Computed values

[LAK on r²SCAN geometries] amorphous InGaZnO4 generated with a cooling rate of 3 K/ps, Ga atom (bonded to 4 O; 3.85 Å from the defect) at an O vacancy (charge +2; the missing O was bonded to 1 In, 1 Ga and 2 Zn; nearest metals Zn at 2.1 Å, Zn at 2.3 Å, In at 2.5 Å, Zn at 3.0 Å and Ga at 3.1 Å) (remark: such values missed their lab check; a learned potential made the glass; includes a lasting rearrangement of the glass): ⁷¹Ga C_Q = 7.4 MHz